First-principles data

Within a dielectric-dependent hybrid + SOC, an YIn0.75Al0.25O3/Pb0.5Sr0.5TiO3 heterostructure, (001) orientation, at the in-plane lattice constant of Pb0.5Sr0.5TiO3 (remark: this method failed a lab check: barrier for electrons) is found to have an electron barrier from the first layer into the second of -1.903 eV.
Within a dielectric-dependent hybrid + SOC, a PbTi₀.₇₅Sn₀.₂₅O₃/Pb₀.₅Ba₀.₅TiO₃ heterostructure, (001) orientation, at the in-plane lattice constant of SrTiO₃ (remark: this method failed a lab check: barrier for electrons) is found to have an electron barrier from the first layer into the second of -0.077 eV.
Al0.4375Ga0.5625Sb/Al0.3125Ga0.6875Sb on GaSb(110) was studied in HSE06 + SOC, where its electron barrier from the first layer into the second equals -0.074 eV, its hole barrier from the first layer into the second equals -0.051 eV, its calculated first layer's gap equals 1.107 eV and its calculated second layer's gap equals 0.983 eV.
an In₀.₆₂₅Al₀.₃₇₅As₀.₆₂₅Sb₀.₃₇₅/In₀.₀₆₂₅Ga₀.₉₃₇₅As₀.₀₆₂₅Sb₀.₉₃₇₅ heterostructure, (001) orientation, at the in-plane lattice constant of GaSb was studied in HSE06 + SOC, where its electron barrier from the first layer into the second equals 0.156 eV, its hole barrier from the first layer into the second equals -0.481 eV, its calculated first layer's gap equals 0.775 eV and its calculated second layer's gap equals 0.451 eV.
a Pb₀.₅Sr₀.₅ZrO₃/SrZrO₃ heterostructure, (001) orientation, at the in-plane lattice constant of Ba₀.₅Sr₀.₅HfO₃ was studied in a dielectric-dependent hybrid + SOC (remark: this method failed a lab check: barrier for electrons), where its electron barrier from the first layer into the second equals 0.362 eV.
Within HSE06 + SOC, an In0.75Ga0.25As0.75P0.25/InP0.9375As0.0625 heterostructure, (001) orientation, at the in-plane lattice constant of InP0.9375As0.0625 is found to have an electron barrier from the first layer into the second of 0.282 eV, a hole barrier from the first layer into the second of 0.327 eV, a calculated first layer's gap of 0.695 eV and a calculated second layer's gap of 1.305 eV.
In0.75Al0.0625Ga0.1875P/In0.1875Al0.75Ga0.0625As on GaAs(001) was studied in HSE06 + SOC, where its electron barrier from the first layer into the second equals 0.210 eV, its hole barrier from the first layer into the second equals -0.076 eV, its calculated first layer's gap equals 1.706 eV and its calculated second layer's gap equals 1.840 eV.
InAs0.0625P0.9375/MgSe on InP(110) was studied in HSE06 + SOC (remark: this method failed a lab check: barrier for electrons), where its electron barrier from the first layer into the second equals 0.785 eV.
an InSb/InSb0.75As0.25 heterostructure, (001) orientation, at the in-plane lattice constant of InSb0.75As0.25 was studied in HSE06 + SOC (remark: a layer has next to no gap), where its electron barrier from the first layer into the second equals -0.317 eV, its hole barrier from the first layer into the second equals 0.160 eV, its calculated first layer's gap equals 0.106 eV and its calculated second layer's gap equals -0.051 eV.
a Ga0.5625In0.4375P/AlP0.1875As0.8125 heterostructure, (001) orientation, at the in-plane lattice constant of Ga0.5625In0.4375P was studied in HSE06 + SOC, where its electron barrier from the first layer into the second equals -0.166 eV, its hole barrier from the first layer into the second equals 0.158 eV, its calculated first layer's gap equals 1.994 eV and its calculated second layer's gap equals 1.986 eV.